| Compound | Space group | Case | Method | Remark | ΔE_sub [eV] |
|---|---|---|---|---|---|
| Ba3Mg2Zn | P4/mmm | Ga replacing Zn (Ga_Zn), 1 out of 4 | DFT-r2SCAN | - | -0.51 |
| Ta2GaC MAX phase | P63/mmc | Bi replacing Ta (Bi_Ta), 1 out of 16 | r2SCAN+SOC | - | 5.68 |
| HfTi5N6 | P4/mmm | O replacing N (O_N) (site 3 of 4), 1 out of 24 | SevenNet-l3i5 (machine-learned potential) | - | -1.38 |
| NbRh | P4/mmm | Cu substituting for Rh, 1 in 16 | N12 | doubtful: it includes the strain energy of another functional's geometry | 1.01 |
| Pd7InGe2 | Fmmm | Si substituting for Ge, 1 in 6 | DFT-r2SCAN | - | -0.60 |
| Sr2SnO4 | P42/ncm | Bi substituting for Sn, 1 in 4 | DFT-HSE06 | - | 3.46 |
| Sr2Pd4Ge3Si | P-4m2 | Au substituting for Pd (site 3 of 3), 1 in 16 | DFT-PBEsol | - | 0.48 |
| geikielite (MgTiO3) | - | Te replacing Ti (Te_Ti), 1 out of 8 | SevenNet-l3i5 (machine-learned potential) | - | 7.44 |
| Sr2PtH4 | I4/mmm | Rh replacing Pt (Rh_Pt), 1 out of 5 | PET-OMat-S (machine-learned potential) | - | 1.79 |
| LiScC2O6 | R-3 | Ge replacing C (Ge_C), 1 out of 8 | DFT-r2SCAN | doubtful: two programs disagree under PBEsol | 1.05 |
| H3Sn2PCO3Cl2 | P-1 | As replacing P (As_P), 1 out of 4 | DFT-HSE06 | doubtful: it includes the strain energy of another functional's geometry | 3.41 |
| SrHfO3 | Pnma | Ba substituting for Sr, 1 in 8 | AM05 | doubtful: it includes the strain energy of another functional's geometry | 0.20 |
| Sc2TiRh5B2 | P4/mbm | Ta substituting for Sc, 1 in 8 | DFT-r2SCAN | - | 1.90 |
| Y5Si3 | P63/mcm | Al substituting for Si, 1 in 12 | DFT-PBEsol | - | 1.36 |
| L10 VIr | P4/mmm | As replacing vanadium (As_V), 1 out of 16 | PET-OMAD-S (machine-learned potential) | doubtful | 0.88 |
| TiRh3 | Pm-3m | Re replacing Ti (Re_Ti), 1 out of 8 | optPBE-vdW | doubtful: it includes the strain energy of another functional's geometry | 1.70 |